First-principles data

Task: estimate the DFT (r2SCAN) result for Mn5 Ti4 V3 [No. 38].
Answer: G 73 GPa and Young's modulus 179 GPa

Q: What does DFT (r2SCAN) give for Br1 F1 Tl1 [No. 6]?
A: The B0 is 19 GPa.

Task: estimate the vdW-DF-cx result for Sb1 Te1 [No. 164].
Answer: calculated VBM–CBM gap 0.00 eV

Task: estimate the DFT (r2SCAN) result for La4ZrON4 [R-3m] (no spin).
Answer: ΔEf -1.92 eV atom⁻¹

Q: What does HSE06, with a core hole give for Na4Au3Al [I4/mcm] (element: Al)?
A: The largest Al 2p3/2 core-level shift between sites in HSE06 is 0.00 eV.

Q: What does DFT (r2SCAN) give for the (01-12) face of Cd1 Ir1 O6 Sr3 [No. 167]?
A: The γ_surf is 1.16 J/m².

Q: What does DFT (r2SCAN) give for Ba3 Cu1 Zn3 [No. 44]?
A: The width of the photon-energy interval showing hyperbolic behaviour is 0.00 eV, the CIELAB chroma C*ab is 17, the lightness index L* is 84.7, the CIELAB a* is -2, the b* is 17 and the lowest plasma energy Ep over electric-field directions is 2.53 eV.

When Sm2O3 (C2/m) is measured, the density is 7.43 g/cm³ (monoclinic).
Task: estimate the DFT (r2SCAN) result for B-type samaria.
Answer: theoretical density 7.74 g cm⁻³ and ΔE vs. competing phases 14 meV/atom